rev-vdW-DF2 gives single Re atom on freestanding 1H-TaS2 monolayer with one S vacancy in the top S layer (adatom arriving from the upper side, at its relaxed position) (remark: the same calculation in r2SCAN+rVV10 missed its lab check) a height above the sheet's mid-plane of 1.71 Å.

harmonic transition-state theory on r2SCAN+rVV10//rev-vdW-DF2 gives the dissociation of adsorbed CHNC(CH3)NC into adsorbed CNC(CH3)NC and H on Co(0001) (remark: the same calculation in rev-vdW-DF2 missed its lab check on barriers) a log10 of the forward rate constant in s⁻¹ (200 °C) of 13.0, a log10 of the forward rate constant in s⁻¹ (300 °C) of 13.1, a log10 of the forward rate constant in s⁻¹ (400 °C) of 13.1 and a log10 of the backward rate constant in s⁻¹ (300 °C, per site at unit coverages) of 6.3.

r2SCAN + Boltzmann transport with a constant mean free path predicts that La3Ni2B2N3 (space group I4/mmm) (r2SCAN-relaxed structure) (remark: not checked against measurements) has a transverse orbital magnetoresistance Δρ/ρ (averaged over three axes, with field times mean free path at 100 T nm) of 2.3 %, a transverse orbital magnetoresistance Δρ/ρ (averaged over three axes, with field times mean free path at 1000 T nm) of 61 %, a longitudinal orbital magnetoresistance Δρ/ρ (averaged over three axes, with field times mean free path at 100 T nm) of 0.92 % and a longitudinal orbital magnetoresistance Δρ/ρ (averaged over three axes, with field times mean free path at 1000 T nm) of 19 %.

r2SCAN ΔSCF gives Al on Si's site in α-quartz SiO2 (space group P3221) (charge -1, atom: Si with 4 O at 1.58 to 1.64 Å, 3.1 Å from the defect) (remark: such values missed their lab check; the frozen core may make Si's shifts 10 to 20% too large) a core-level Si 2p binding-energy shift (relative to the perfect crystal) of -1.35 eV, an initial-state part of the Si 2p shift (relative to the perfect crystal) of -1.34 eV and a final-state (screening) part of the Si 2p shift (relative to the perfect crystal) of -0.01 eV.

PBEsol on r2SCAN geometries predicts that an added Be atom in a-SiO2 (mean over the most stable site of each cell) (remark: not checked against measurements; a learned potential made the glass) has a transition level above valence band (+2/0) of 2.47 eV.

rev-vdW-DF2 gives Mo(CH3NCH2)(N(CH3)2) adsorbed on Si-terminated Mo5Si3(110) (remark: this method missed its lab check) a formation energy (against Mo(s), CH4(g), NH3(g) and H2(g)) of 2.84 eV.

r2SCAN with half a core hole gives an O atom (of a hydroxyl; neighbours In at 2.17 Å (which has 5 O), In at 2.24 Å (6 O), In at 2.33 Å (6 O); H at 0.977 Å; 0.98 Å from the defect) at interstitial H (charge +1; as a hydroxyl; nearest metals In at 2.5 Å, In at 2.6 Å, In at 2.8 Å, Ga at 3.1 Å and In at 3.1 Å) in amorphous In-Ga-Zn oxide (In:Ga:Zn = 4:1:1) (1 eV broadening, energy scale calibrated to ZnO's measured peak) (remark: such values missed their lab check; a learned potential made the glass) an onset of the O K-edge absorption (where the cross-section reaches 0.25 Mb) of 533.69 eV, a centroid of the O K-edge absorption (over 528 to 548 eV) of 539.62 eV, a peak energy of the O K-edge absorption (1st of 2 peaks) of 535.5 eV and a peak energy of the O K-edge absorption (2nd of 2 peaks) of 539.1 eV.

rev-vdW-DF2 gives SiH3I adsorbed on Si-terminated tetragonal WSi2(112) a Si-H bond length within the adsorbate of 1.49 Å and a Si-I bond length within the adsorbate of 2.49 Å.

r2SCAN+rVV10 gives the etch step (*Si)2(*SiH)SiH + H2O(g) → (*Si)2SiH(OH) + *SiH2 (H2O breaking the Si-Si dimer bond) on Si(100) 2×1 with both atoms of every dimer bearing one H (1.18 nm² supercell) (remark: this method missed its lab check on barriers) an activation barrier (from the adsorbed state) of 1.36 eV, a transition-state energy (relative to the separated reactants) of 1.11 eV, a reverse barrier of 1.90 eV and an overall barrier (largest rise from any state to a later one) of 1.36 eV.

RPBE ΔSCF on r2SCAN+rVV10 geometries gives a C atom (in CO; bonded to O, and to 3 Rh of the surface; one of 2 alike) of reacted Mo(CO)6 (split into C4MoO4 (on Rh) and 2 × CO (on Rh)) on clean (111) surface of rhodium (coverage 1.01 × 10¹⁴ cm⁻²) (remark: not checked against measurements; other products may be lower) a core-level C 1s binding-energy shift (relative to C bonded to O and Mo in gaseous hexacarbonylmolybdenum, after adding the adsorbate-free surface's work function) of -2.90 eV.

HSE06-D3(BJ) on r2SCAN+rVV10 geometries predicts that one B atom on free-standing monolayer h-BN with a divacancy (activated complex for permeation) (remark: changing places with one of the sheet's atoms may be far easier) has a net spin moment of 1 μB and a calculated gap between the filled and empty levels at Γ (in a periodic sheet of 70 atoms) of 1.75 eV.

CCSD(T)//ωB97X-D3(BJ) predicts that the gas-phase electron-impact dissociative ionization CoOBr + e⁻ → O⁺ + CoBr + 2e⁻ (remark: not checked against measurements) has a thermochemical threshold energy at 0 K of 17.93 eV.

HSE06 on r2SCAN geometries gives an O atom (neighbours Ga at 1.98 Å (which has 5 O), Zn at 2.03 Å (4 O), Zn at 2.07 Å (4 O), In at 2.17 Å (6 O); 2.48 Å from the defect) at interstitial H (charge 0; as H on metal; nearest metals Zn at 1.7 Å, Zn at 1.7 Å, Ga at 3.0 Å, Zn at 3.3 Å and In at 3.4 Å) in low-density a-InGaZnO4 (ρ = 5.53 g/cm³) (remark: a learned potential made the glass; the structure isn't a minimum in HSE06; this form is never the stable one in HSE06) an isotropic ¹⁷O hyperfine coupling of -35.6 MHz, a principal ¹⁷O hyperfine value (smallest in size) of -16.8 MHz, a principal ¹⁷O hyperfine value (middle in size) of -17.1 MHz and a principal ¹⁷O hyperfine value (largest in size) of -72.9 MHz.

PBEsol on HSE06 geometries predicts that the model's 6 O atoms bonded to two Hf in the amorphous HfO2 in a stack of HfO2/SiO2/Si(110) (remark: atoms' shifts narrowly missed their lab check; one small model of the interface; includes this model's interface dipole) has a mean initial-state O 1s binding-energy shift (relative to the mean line inside the amorphous SiO2 on the channel's upper face) of -0.93 eV, a lowest initial-state O 1s binding-energy shift (relative to the mean line inside the amorphous SiO2 on the channel's upper face) of -1.41 eV and a highest initial-state O 1s binding-energy shift (relative to the mean line inside the amorphous SiO2 on the channel's upper face) of -0.73 eV.

r2SCAN+rVV10 predicts that ZnMe2 adsorbed on bare CoSi2(111), ending in a Si-Co-Si trilayer (coverage 0.91 × 10¹⁴ cm⁻², molecular state) (remark: at best metastable, as a reacted form is lower in r2SCAN+rVV10) has a shortest bond from adsorbate Zn to surface Si of 2.97 Å and a largest change in Zn-C bond length on adsorption of 0.014 Å.

HSE06 on r2SCAN geometries predicts that an O atom (bonded to 2 Ga; to 3 Ga without the defect; 2.50 Å from the defect) at an O vacancy (charge +2; the missing O was bonded to 2 In and 2 Ga; nearest metals Ga at 2.0 Å, In at 2.4 Å, In at 3.0 Å, Ga at 3.1 Å and In at 3.3 Å) in a-In-Ga-O (cation ratio In:Ga = 1:5) (remark: such values missed their lab check; a learned potential made the glass; includes a lasting rearrangement of the glass; the sign means little, as η is near 1) has a quadrupole coupling C_Q of ¹⁷O of 5.84 MHz.